Crystal, Case, Method, Remark, Result
wurtzite AlN, "Zr_{Al}-Zr_{Al} complex, charge +1, spin 1/2, about Cs symmetry", r²SCAN on HSE06 geometries, -, total spin population on the Al atoms 0.12 electrons; total spin population on the N atoms 0.29 electrons; total spin population on the Zr atoms 0.59 electrons
sapphire (Al2O3), "V_{Al}-Y_{Al} complex, charge 0, spin 1/2, about C1 symmetry", PBEsol on HSE06 geometries, "a lower, rearranged state exists", total spin population on the Al atoms -0.01 electrons; total spin population on the O atoms 1.01 electrons; total spin population on the Y atoms 0.00 electrons